We ran HSE06+TS (on r²SCAN+rVV10's structures) on lizardite-1T (Mg$_{3}$Si$_{2}$O$_{9}$H$_{4}$) (scheme: MBD-FI, parts: layers) and found that its exfoliation energy in HSE06+TS is 49.3 meV/Å².
We ran r²SCAN on Sc5PS4 (Immm) and found that its formation energy is -2.1 eV/atom.